{"compound": "rutile SnO2", "space_group": "P42/mnm", "system": "Al on Sn's site next to Sb on Sn's site, charge +1, spin 1/2, about C1 symmetry, nucleus: Sn with 6 O at 2.06 to 2.09 Å, 3.67 Å from the atom with the most spin", "method": "PBEsol on HSE06 geometries", "remark": "the isotropic part lacks core polarization", "isotropic ¹¹⁹Sn hyperfine coupling a [MHz]": 43.4, "axial ¹¹⁹Sn hyperfine coupling b (A∥ = a + 2b) [MHz]": -0.29}